DFT results

According to transition-state theory on optB88-vdW//r²SCAN+rVV10, (cyclopentadienyl)tris(dimethylamido)hafnium adsorbed on a full inhibitor layer of ethanethiol (bound by EtSH → C2H5S* + ½ H2; 6.3 per nm²), less one molecule per cell, on clean (0001) surface of ruthenium (1.57 nm² slab cell, gas phase at 10 Pa) (remark: not checked against measurements; with estimated vibrations) has a log10 θ$_{eq}$ of the intact molecule at 250 °C, neglecting reactions of -8.0.

According to transition-state theory on optB88-vdW//r²SCAN+rVV10, MoOF4 adsorbed on a full inhibitor layer of (dimethylamino)trimethylsilane (bound by SiMe3(NMe2) → SiC5H14N* + ½ H2; 2.0 per nm²), less one molecule per cell, on clean (110) surface of molybdenum (1.54 nm² slab cell, gas phase at 10 Pa) (remark: not checked against measurements; with estimated vibrations) has a log10 θ$_{eq}$ of the intact molecule at 400 °C, neglecting reactions of 0.0.

According to transition-state theory on ωB97M-V//r²SCAN+rVV10, methoxo(methyl)bis(methylcyclopentadienyl)hafnium adsorbed on a full inhibitor layer of acetic acid (bound by AcOH + OH* → C2H3O2* + H2O; 3.4 per nm²), less one molecule per cell, on amorphous SiO2 with 4.1 OH per nm² (1.45 nm² cell, gas at 10 Pa) (remark: not checked against measurements; one patch of a glass that a learned potential made; the slab has a lower form; with estimated vibrations) has a log10 θ$_{eq}$ of the intact molecule at 250 °C, neglecting reactions of -4.7.

At the transition-state theory on ωB97M-V//r²SCAN+rVV10 level, tetrakis(dimethylamido)hafnium adsorbed on a full inhibitor layer of bis(dimethylamino)dimethylsilane (bound by SiMe2(NMe2)2 + H* → SiC4H12N* + C2H7N; 1.7 per nm²), less one molecule per cell, on OH-terminated amorphous HfO$_{2}$ (6.7 OH nm⁻²) (1.19 nm² slab cell, gas phase at 10 Pa) (remark: not checked against measurements; one patch of a glass that a learned potential made; with estimated vibrations) shows a log10 θ$_{eq}$ of the intact molecule at 250 °C, neglecting reactions of -1.7.

According to transition-state theory on rev-vdW-DF2//r²SCAN+rVV10, isopropoxodimethylaluminium adsorbed on a full inhibitor layer of butanethiol (bound by BuSH → C4H9* + S* + ½ H2; 2.7 per nm²), less one molecule per cell, on clean (110) surface of tungsten (1.48 nm² slab cell, gas phase at 10 Pa) (remark: not checked against measurements; with estimated vibrations) has a log10 θ$_{eq}$ of the intact molecule at 250 °C, neglecting reactions of 0.0.

At the transition-state theory on HSE06-D3(BJ)//r²SCAN+rVV10 level, tetrakis(dimethylamido)titanium adsorbed on a full inhibitor layer of acetic acid (bound by AcOH + NH2* → C2H3O2* + NH3; 4.3 per nm²), less one molecule per cell, on a-Si$_{3}$N$_{4}$ with 4.3 NH$_{2}$/nm² and 4.3 NH/nm² (1.16 nm² slab cell, gas phase at 10 Pa) (remark: not checked against measurements; one patch of a glass that a learned potential made; the slab has a lower form; with estimated vibrations) shows a log10 θ$_{eq}$ of the intact molecule at 250 °C, neglecting reactions of -7.3.

According to transition-state theory on rev-vdW-DF2//r²SCAN+rVV10, RuO4 adsorbed on a full inhibitor layer of benzotriazole (bound by benzotriazole → C6H4N3* + ½ H2; 5.0 per nm²), less one molecule per cell, on bare TiN(100) surface (1.78 nm² slab cell, gas phase at 10 Pa) (remark: not checked against measurements; it binds more strongly between the inhibitors; the adsorbed precursor is ionized, so this holds only at about one per cell; with estimated vibrations) has a log10 θ$_{eq}$ of the intact molecule at 250 °C, neglecting reactions of -7.2.

According to transition-state theory on rev-vdW-DF2//r²SCAN+rVV10, (cyclopentadienyl)tris(dimethylamido)hafnium adsorbed on a full inhibitor layer of HCOOH (bound by HCOOH → CHO2* + ½ H2; 6.7 per nm²) on clean (111) surface of copper (1.48 nm² slab cell, gas phase at 10 Pa) (remark: not checked against measurements; with estimated vibrations) has a log10 θ$_{eq}$ of the intact molecule at 250 °C, neglecting reactions of -8.0.

At the transition-state theory on HSE06-D3(BJ)//r²SCAN+rVV10 level, H2 adsorbed on a full inhibitor layer of hexamethyldisilazane (bound by SiMe3(NHSiMe3) + H* → SiC3H9* + SiC3H11N; 2.7 per nm²) on OH-terminated amorphous Al$_{2}$O$_{3}$ (7.2 OH nm⁻²) (1.11 nm² slab cell, gas phase at 10 Pa) (remark: r2SCAN+rVV10 missed its lab check on layers' densities and losses; one patch of a glass that a learned potential made; the slab has a lower form) shows a log10 θ$_{eq}$ of the intact molecule at 250 °C, neglecting reactions of -8.0.

At the transition-state theory on optB88-vdW//r²SCAN+rVV10 level, B2H6 adsorbed on Cl-covered Si$_{0.5}$Ge$_{0.5}$(100)-(2×1) in which both atoms of every dimer carry one Cl each (1.22 nm² slab cell, gas phase at 10 Pa) (remark: not checked against measurements; one random arrangement of the alloy) shows a log10 θ$_{eq}$ of the intact molecule at 250 °C, neglecting reactions of -8.0.

At the transition-state theory on optB88-vdW//r²SCAN+rVV10 level, MoCl5 adsorbed on a full inhibitor layer of butanethiol (bound by BuSH + OH* → C4H9S* + H2O; 3.0 per nm²), less one molecule per cell, on monoclinic ZrO$_{2}$($\bar{1}$11), hydroxylated (4.5 bridging OH per nm²) (1.33 nm² slab cell, gas phase at 10 Pa) (remark: not checked against measurements; with estimated vibrations) shows a log10 θ$_{eq}$ of the intact molecule at 400 °C, neglecting reactions of 0.0.

At the transition-state theory on rev-vdW-DF2//r²SCAN+rVV10 level, (benzene)(1,3-cyclohexadiene)ruthenium adsorbed on Si(100)-(2×1), with one H on each dimer atom (1.18 nm² cell, gas at 10 Pa) (remark: not checked against measurements) shows a log10 θ$_{eq}$ of the intact molecule at 250 °C, neglecting reactions of -8.8.

At the transition-state theory on rev-vdW-DF2//r²SCAN+rVV10 level, tetrakis(dimethylamido)molybdenum adsorbed on clean (111) surface of platinum (1.07 nm² slab cell, gas phase at 10 Pa) (remark: this method missed its lab check on desorption; its electronic state is in doubt) shows a log10 θ$_{eq}$ of the intact molecule at 250 °C, neglecting reactions of 0.0.

According to transition-state theory on rev-vdW-DF2//r²SCAN+rVV10, H2 adsorbed on O-Ru(CO)$_{3}$(tmm·H)* on amorphous Ta$_{2}$O$_{5}$ (4.7 OH nm⁻²) formed by chemisorption of Ru(tmm)(CO)$_{3}$ at a surface O-H site (1.27 nm² slab cell, gas phase at 10 Pa) (remark: not checked against measurements; one patch of a glass that a learned potential made; the slab has a lower form) has a log10 θ$_{eq}$ of the intact molecule at 250 °C, neglecting reactions of -5.7.

According to transition-state theory on HSE06-D3(BJ)//r²SCAN+rVV10, MoO2Cl2 adsorbed on a full inhibitor layer of aniline (bound by aniline + OH* → C6H6N* + H2O; 4.3 per nm²), less one molecule per cell, on OH-terminated amorphous InGaZnO$_{4}$ (6.9 OH nm⁻²) (1.16 nm² slab cell, gas phase at 10 Pa) (remark: not checked against measurements; one patch of a glass that a learned potential made; the slab has a lower form; with estimated vibrations) has a log10 θ$_{eq}$ of the intact molecule at 400 °C, neglecting reactions of -4.7.

According to transition-state theory on optB88-vdW//r²SCAN+rVV10, bis(ethylcyclopentadienyl)ruthenium adsorbed on a full inhibitor layer of 3-hexyne (bound by hexyne + H* → C6H11*; 2.7 per nm²) on OH-terminated amorphous TiO$_{2}$ (4.1 OH nm⁻²) (1.46 nm² slab cell, gas phase at 10 Pa) (remark: not checked against measurements; one patch of a glass that a learned potential made; with estimated vibrations) has a log10 θ$_{eq}$ of the intact molecule at 250 °C, neglecting reactions of -6.4.